[HSE06 at r²SCAN's lattice] hafnium(IV) oxide (HfO2) (space group Pca21), (La_Hf–N_O) defect complex, C1-symmetric defect at the 3-fold O site, q = +2: mean N–O distance (defect N to 2 O neighbours) = 1.438 angstrom